According to B3LYP-D4/C-PCM, the second transition state in the aqueous cleavage of the Si-F bond of Si(OH)3-F by water (no further explicit waters, etchant at 1 mol/L, associative path; at this point: Si-F breaks and H transfer) has a d(Si–F) for the bond to the leaving group of 2.247 Å and an absolute value of the imaginary frequency of 328 cm⁻¹.